Computed values

- Cd4In2AsPN8 [Pm]: PBEsol (remark: doubtful: the gap is so narrow that the bands may be crossed or inverted) calculated band gap 0.10 eV
- triclinic C18H14O2S2 [P-1], under an applied pressure of 2 GPa: r2SCAN+D3(BJ) (remark: without LO-TO splitting) highest zone-center phonon 3223 cm⁻¹
- PuPt3 [Pm-3m]: r2SCAN-L (remark: doubtful: the cell isn't fully relaxed) formation energy -0.80 eV per atom; vs expt.: formation enthalpy -219 kJ/mol (298 K, Knudsen effusion mass spectrometry)
- triclinic C12H10I2CdN2O4 [P-1]: PBEsol (remark: doubtful: it includes the strain energy of another functional's geometry) formation energy -0.38 eV per atom